First-principles data

According to HSE06 hybrid DFT, tetragonal Pd2CoMgB (P4/mmm, tetragonal) has a calculated E_g of 0.00 eV.
At the r2SCAN meta-GGA level, tetragonal SnRu6Hf (P4/mmm, tetragonal) shows a calculated E_g of 0.00 eV.
According to r2SCAN meta-GGA, In3Al4As4P3 (R3m) has a calculated E_g of 1.13 eV.
According to SOGGA, monoclinic ordered CsHgBrI1.5Cl0.5 (Pm, monoclinic) (+0.8% uniaxial strain along [001]) has a calculated E_g of 2.16 eV.
According to HSE06 hybrid DFT, AgLi2PSe4 (I-42m) has a calculated E_g of 2.38 eV.
At the HISS level, orthorhombic Mn2CrMgB4 (Pmmm, orthorhombic) shows a calculated E_g of 0.00 eV.
At the mBEEF level, rhombohedral Ga2InBP4 (R3m, rhombohedral) (on the lattice of InGa2BAs4) shows a calculated E_g of 0.45 eV.
At the r2SCAN meta-GGA level, Hf6Co4Si3Ge3 (Amm2) shows a calculated E_g of 0.00 eV.